First-principles data

## La2TiZnBiAsO2 (I212121)
DFT (r2SCAN) results
density of states within about 0.4 eV of the Fermi level: 0.539 states/eV per atom
energy of mixing from La2TiZnAs2O2 and La2TiZnBi2O2 in the P-4m2 structure: 18.44 meV/atom

## CsRbBr2F2 (I4mm), (100) surface, 8.3 Å film
r2SCAN+SOC results
ionization energy: 4.83 eV

## AgSbSe(010) surface (Pnma), 4.3 Å film
hybrid DFT (HSE06) results
ionization energy: 5.30 eV

## Hf4Zr3N8 (C2/m), Mo substituting for Zr (site 2 of 2), 1 in 6
DFT (r2SCAN) results
substitution energy: 3.57 eV

## GaAl₃PAs₃ (P3m1), neutral Al vacancy (next to 4 As), 32-atom cell
DFT (PBEsol) results
remark: doubtful: the moment doesn't fit the electron count, so bands are partly filled on this k-mesh
net spin moment of the cell: 1.109 μB
largest spin moment on one atom: 0.190 μB

## TiNbWAl₉ (Cm), neutral Al vacancy (next to 8 Al, 3 Nb and 1 Ti), 36-atom cell, from the pure elements
hybrid DFT (HSE06) results
remark: doubtful: it includes the strain energy of another functional's geometry
formation energy: 2.79 eV

## Rh₄NiSi₂(101̄1) surface (R3̄m), 10.3 Å film
r2SCAN+rVV10 results
magnetic moment: 0.25 μB per atom

## arsenic dioxide (AsO₂) (Pnma), 2D form, 2 layers
HSE06+D3 results
cleavage energy: 0.77 J/m²

## Pt₂Te(0001) surface (P6₃/mmc), 4.3 Å film
r2SCAN+SOC results
density of states within about 0.2 eV of the Fermi level: 0.762 states/eV per atom

## La₃In₂(010) surface (Immm), 3.7 Å film
DFT (PBEsol) results
work function: 3.90 eV

## Y₂Ni₄Ga₃Si (P4̄m2), neutral Y vacancy, 30-atom cell, from the pure elements
DFT (r2SCAN) results
formation energy: 4.49 eV

## SnSi₅N₈ (F4̄3m)
PET-OMAD-S+D3(BJ) (machine-learned potential) results
bulk modulus: 278 GPa

## CuCrGeS₄ (C2/m), neutral Ge vacancy, 28-atom cell
DFT (PBEsol) results
remark: doubtful: it relaxed to a cell whose proportions differ from the given one's by over 8%
calculated gap between filled and empty levels: 0.000 eV

## Y₈CN₃ (R3̄m), La substituting for Y (next to 3 N), 1 in 32
SevenNet-l3i5 (machine-learned potential) results
substitution energy: 0.47 eV

## CdMn₂Br₆, S substituting for Br in a sheet, 1 in 24
r2SCAN+rVV10 results
net spin moment of the cell: 39 μB
largest spin moment on one atom: 4.605 μB

## orthorhombic CZGeS, Co substituting for Cu, 25% Co
hybrid DFT (HSE06) results
lattice constant a: 7.448 Å
lattice constant b: 6.552 Å
lattice constant c: 6.218 Å
mean distance from the doped site to its 4 nearest neighbours: 2.320 Å
change in volume per atom: 0.138 %